Simulation summary

formula	space group	case	functional	remark	result
Pt2Ge3Se5	R-3m	-	v2-sregTM	doubtful	mean density of states in a window of roughly ±0.2 eV centred on EF 0.447 states/eV per atom
A15 RhCr3	-	+3% [110]/[001] shear strain	DFT-r2SCAN	-	mean density of states in a window of roughly ±0.2 eV centred on EF 1.493 states/eV per atom; strain energy 2.736 meV per atom; shear stress 2.354 GPa
CuPtWNb	Pmm2	under an applied pressure of 16 GPa	r²SCAN+D3(BJ)-ATM	-	mean density of states in a window of roughly ±0.2 eV centred on EF 0.609 states/eV per atom; mean Fermi velocity ⟨vF⟩ 4.316 10⁵ m/s
NiMo2Ta	R-3m	-	r²SCAN+rVV10	-	mean density of states in a window of roughly ±0.2 eV centred on EF 0.884 states/eV per atom; mean Fermi velocity ⟨vF⟩ 3.992 10⁵ m/s